Benchmark for cubic KMnF3

### Longitudinal speed of sound
| source | value | notes |
|---|---|---|
| experiment | 5.581 km/s | cubic perovskite, 298 K, Hill average of single-crystal elastic constants, ultrasonic pulse |
| DFT (PBEsol) | 5.57 km/s | calculated |
| PET-OMat-S+D3(BJ) (machine-learned potential) | 5.615 km/s | calculated |
| PET-OMat-S (machine-learned potential) | 5.507 km/s | calculated |
| SevenNet-0 (machine-learned potential) | 5.274 km/s | calculated |
| DFT (PBE) | 5.422 km/s | calculated |
| r2SCAN meta-GGA | 5.756 km/s | calculated |
| r2SCAN+U | 5.73 km/s | calculated |

### Electronic dielectric constant
| source | value | notes |
|---|---|---|
| experiment | 2.1 | cubic, 300 K, infrared reflection |
| experiment | 2.07 | infrared reflection |
| r2SCAN+U and HSE06 | 2.16 | calculated |
| HSE06 hybrid DFT | 2.16 | calculated |
| r2SCAN+U shifted to the HSE06 gap | 2.16 | calculated |

### Curie-Weiss temperature
| source | value | notes |
|---|---|---|
| experiment | -158 K | - |
| r2SCAN+U | -134 K | calculated |
| r2SCAN+U fit to orders | -134 K | calculated |